Simulation summary

| compound | space group | system | functional | calculated Eg [eV] |
|---|---|---|---|---|
| Ba2Hg3Ga | Pmm2 | on the lattice of Ba2Ag3Ga | HSE06 | 0.00 |
| spinel CdIn2O4 | - | - | LDA | 0.94 |
| rhombohedral PtNi3O6 | #146 | - | HSE06 | 1.82 |
| tetragonal PbGe13 | #119 | - | rSCAN | 0.00 |